Relaxed structures from a DFT study of Sc on Ga's site next to interstitial N in GaN (P63mc)

They can include metastable forms, forms that only their symmetry keeps from distorting, and reference structures, such as a clean host or a free molecule. Many lattices were held, and may come from another functional. Learned potentials proposed many of the starting structures, and made any amorphous part.

A supercell with the defect (35 Ga, 37 N and 1 Sc atoms, net moment 1 μB), relaxed in r2SCAN:
73
Lattice="-7.9599 2.7574 5.1846 7.9599 -2.7574 5.1846 4.7759 8.2721 5.1846" pbc="T T T"
N -0.073 1.95 1.953
Ga -1.611 0.944 2.589
Ga 1.502 1.099 2.647
N 6.392 -1.844 4.549
N -1.554 0.919 4.533
N 4.785 0.918 4.532
N 3.17 3.648 4.544
N -0.008 3.694 4.546
N 1.601 0.928 4.565
N -3.184 3.667 4.557
Ga 4.818 -0.903 5.193
Ga -3.163 1.81 5.181
Ga 3.205 1.829 5.182
Ga -0.001 1.856 5.182
Ga 6.358 1.865 5.185
Ga -1.602 4.6 5.19
Ga 1.591 4.587 5.189
Ga 4.744 4.589 5.182
Ga 3.146 7.344 5.189
N 6.936 6.991 6.835
N 5.804 7.684 7.027
N 4.786 -0.884 7.118
N -3.065 1.812 7.142
N 0.029 1.859 7.116
N 3.216 1.857 7.118
N 6.338 1.891 7.135
N 8.032 4.502 7.145
N -4.792 4.56 7.14
N -1.608 4.595 7.139
N 1.587 4.588 7.138
N 4.763 4.645 7.141
N -0.046 7.322 7.12
N 3.045 7.378 7.138
Ga 1.62 0.974 7.735
Ga 0.049 9.163 7.717
Ga -1.501 0.903 7.783
Ga 4.781 0.934 7.788
Ga 7.923 0.996 7.782
Ga -3.184 3.646 7.77
Ga 9.603 3.608 7.781
Ga -0.01 3.685 7.779
Ga 3.183 3.68 7.777
Ga 6.366 3.721 7.77
Ga -4.768 6.406 7.781
Ga -1.617 6.427 7.791
Ga 1.519 6.419 7.792
Ga 4.566 6.439 7.834
Ga 8.247 6.266 7.899
N -3.341 9.109 9.648
N 0.152 9.105 9.615
N 1.595 1.095 9.655
N -0.022 3.715 9.725
N 3.202 3.689 9.723
N 6.355 3.678 9.716
N 9.527 3.66 9.725
N 1.602 6.401 9.732
N -1.6 6.459 9.743
N 4.773 6.435 9.751
N 7.995 6.416 9.791
Sc -1.619 10.122 10.145
Ga -0.001 1.881 10.374
Ga 3.194 1.859 10.366
Ga 1.597 4.578 10.365
Ga 4.778 4.589 10.364
Ga 7.946 4.554 10.379
Ga 0.025 7.352 10.373
Ga 3.166 7.363 10.365
Ga 6.374 7.353 10.363
N 1.611 4.552 12.317
N 4.764 4.564 12.302
N 3.185 7.35 12.303
N 6.371 7.355 12.352
Ga 4.744 6.397 12.914

A supercell with the defect (35 Ga, 37 N and 1 Sc atoms, net moment 1 μB), relaxed in HSE06:
73
Lattice="-7.9599 2.7574 5.1846 7.9599 -2.7574 5.1846 4.7759 8.2721 5.1846" pbc="T T T"
N -0.071 1.947 1.954
Ga -1.611 0.943 2.589
Ga 1.503 1.099 2.647
N 6.392 -1.844 4.549
N -1.554 0.919 4.533
N 4.784 0.918 4.533
N 3.169 3.648 4.543
N -0.009 3.693 4.546
N 1.6 0.928 4.565
N -3.185 3.668 4.557
Ga 4.817 -0.904 5.194
Ga -3.162 1.81 5.18
Ga 3.204 1.83 5.18
Ga -0.003 1.856 5.182
Ga 6.359 1.864 5.184
Ga -1.603 4.6 5.188
Ga 1.59 4.587 5.188
Ga 4.743 4.589 5.18
Ga 3.147 7.343 5.188
N 6.937 6.992 6.84
N 5.812 7.68 7.032
N 4.785 -0.886 7.119
N -3.066 1.812 7.144
N 0.028 1.859 7.117
N 3.215 1.857 7.118
N 6.339 1.889 7.136
N 8.031 4.504 7.146
N -4.793 4.562 7.14
N -1.607 4.596 7.139
N 1.586 4.589 7.138
N 4.763 4.643 7.141
N -0.045 7.323 7.121
N 3.049 7.377 7.139
Ga 1.619 0.975 7.734
Ga 0.048 9.163 7.719
Ga -1.503 0.905 7.782
Ga 4.781 0.934 7.786
Ga 7.924 0.993 7.781
Ga -3.184 3.647 7.769
Ga 9.601 3.609 7.78
Ga -0.01 3.685 7.778
Ga 3.182 3.679 7.776
Ga 6.367 3.719 7.77
Ga -4.768 6.408 7.779
Ga -1.616 6.428 7.789
Ga 1.521 6.42 7.79
Ga 4.567 6.437 7.833
Ga 8.248 6.266 7.898
N -3.339 9.11 9.65
N 0.15 9.107 9.617
N 1.595 1.092 9.655
N -0.022 3.714 9.726
N 3.201 3.691 9.723
N 6.356 3.679 9.718
N 9.527 3.66 9.726
N 1.603 6.403 9.732
N -1.601 6.458 9.742
N 4.773 6.435 9.75
N 7.996 6.416 9.788
Sc -1.618 10.122 10.154
Ga -0.001 1.881 10.373
Ga 3.192 1.861 10.363
Ga 1.596 4.58 10.364
Ga 4.777 4.589 10.363
Ga 7.946 4.555 10.379
Ga 0.026 7.352 10.372
Ga 3.166 7.363 10.366
Ga 6.374 7.353 10.362
N 1.611 4.554 12.317
N 4.764 4.565 12.302
N 3.185 7.349 12.304
N 6.371 7.355 12.351
Ga 4.744 6.397 12.914

A supercell with the defect (35 Ga, 37 N and 1 Sc atoms, net moment 1 μB), relaxed in PBEsol:
73
Lattice="-7.9599 2.7574 5.1846 7.9599 -2.7574 5.1846 4.7759 8.2721 5.1846" pbc="T T T"
N -0.072 1.947 1.952
Ga -1.612 0.945 2.591
Ga 1.502 1.1 2.649
N 6.391 -1.844 4.549
N -1.555 0.92 4.533
N 4.785 0.919 4.533
N 3.171 3.649 4.545
N -0.008 3.694 4.546
N 1.601 0.929 4.566
N -3.184 3.667 4.557
Ga 4.816 -0.904 5.193
Ga -3.166 1.81 5.183
Ga 3.205 1.83 5.182
Ga -0.003 1.856 5.183
Ga 6.358 1.864 5.185
Ga -1.602 4.6 5.19
Ga 1.591 4.587 5.19
Ga 4.746 4.591 5.184
Ga 3.148 7.345 5.189
N 6.942 6.989 6.816
N 5.813 7.679 7.022
N 4.786 -0.884 7.118
N -3.065 1.813 7.142
N 0.029 1.86 7.117
N 3.217 1.857 7.119
N 6.339 1.89 7.135
N 8.031 4.501 7.145
N -4.792 4.56 7.141
N -1.608 4.596 7.139
N 1.587 4.589 7.139
N 4.763 4.645 7.142
N -0.045 7.322 7.119
N 3.048 7.38 7.137
Ga 1.62 0.975 7.736
Ga 0.05 9.162 7.718
Ga -1.502 0.903 7.784
Ga 4.782 0.934 7.789
Ga 7.924 0.995 7.783
Ga -3.184 3.646 7.77
Ga 9.603 3.609 7.783
Ga -0.01 3.685 7.78
Ga 3.183 3.68 7.779
Ga 6.366 3.721 7.771
Ga -4.768 6.406 7.782
Ga -1.616 6.428 7.791
Ga 1.52 6.42 7.793
Ga 4.566 6.439 7.836
Ga 8.242 6.27 7.895
N -3.343 9.109 9.649
N 0.153 9.104 9.615
N 1.594 1.095 9.655
N -0.022 3.714 9.726
N 3.201 3.688 9.724
N 6.355 3.678 9.717
N 9.527 3.66 9.726
N 1.601 6.402 9.733
N -1.6 6.458 9.743
N 4.772 6.435 9.752
N 7.994 6.417 9.788
Sc -1.617 10.121 10.138
Ga -0.001 1.879 10.375
Ga 3.193 1.857 10.367
Ga 1.596 4.578 10.366
Ga 4.777 4.588 10.365
Ga 7.945 4.554 10.378
Ga 0.023 7.354 10.375
Ga 3.164 7.363 10.366
Ga 6.373 7.353 10.363
N 1.611 4.551 12.317
N 4.764 4.564 12.302
N 3.185 7.349 12.303
N 6.371 7.355 12.352
Ga 4.744 6.397 12.915

A supercell with the defect (35 Ga, 37 N and 1 Sc atoms, net moment 1 μB), relaxed in RPBE:
73
Lattice="-7.9599 2.7574 5.1846 7.9599 -2.7574 5.1846 4.7759 8.2721 5.1846" pbc="T T T"
N -0.074 1.952 1.954
Ga -1.611 0.945 2.591
Ga 1.503 1.1 2.649
N 6.393 -1.845 4.549
N -1.554 0.92 4.533
N 4.787 0.918 4.531
N 3.171 3.648 4.545
N -0.008 3.695 4.547
N 1.602 0.927 4.567
N -3.184 3.665 4.559
Ga 4.819 -0.903 5.192
Ga -3.167 1.809 5.184
Ga 3.207 1.829 5.182
Ga -0.002 1.857 5.181
Ga 6.359 1.865 5.186
Ga -1.602 4.6 5.191
Ga 1.592 4.587 5.19
Ga 4.746 4.591 5.185
Ga 3.149 7.344 5.191
N 6.937 6.987 6.815
N 5.802 7.685 7.013
N 4.786 -0.882 7.117
N -3.064 1.812 7.143
N 0.03 1.86 7.115
N 3.219 1.857 7.118
N 6.337 1.893 7.136
N 8.032 4.501 7.146
N -4.791 4.557 7.141
N -1.608 4.596 7.14
N 1.587 4.588 7.139
N 4.763 4.647 7.142
N -0.048 7.321 7.119
N 3.042 7.38 7.138
Ga 1.621 0.975 7.733
Ga 0.05 9.162 7.712
Ga -1.499 0.902 7.785
Ga 4.783 0.934 7.791
Ga 7.923 1 7.784
Ga -3.184 3.645 7.769
Ga 9.606 3.607 7.783
Ga -0.011 3.685 7.781
Ga 3.184 3.68 7.778
Ga 6.366 3.724 7.77
Ga -4.767 6.404 7.782
Ga -1.618 6.427 7.794
Ga 1.516 6.418 7.795
Ga 4.565 6.439 7.836
Ga 8.242 6.27 7.902
N -3.341 9.109 9.647
N 0.151 9.106 9.612
N 1.596 1.093 9.654
N -0.023 3.713 9.726
N 3.202 3.688 9.723
N 6.354 3.678 9.715
N 9.528 3.661 9.726
N 1.601 6.401 9.734
N -1.6 6.46 9.745
N 4.774 6.436 9.753
N 7.992 6.418 9.794
Sc -1.618 10.12 10.129
Ga 0.001 1.878 10.377
Ga 3.194 1.856 10.367
Ga 1.596 4.576 10.366
Ga 4.778 4.588 10.364
Ga 7.945 4.553 10.377
Ga 0.023 7.356 10.377
Ga 3.163 7.364 10.364
Ga 6.373 7.354 10.365
N 1.613 4.55 12.317
N 4.764 4.562 12.301
N 3.185 7.35 12.302
N 6.37 7.356 12.354
Ga 4.744 6.395 12.912
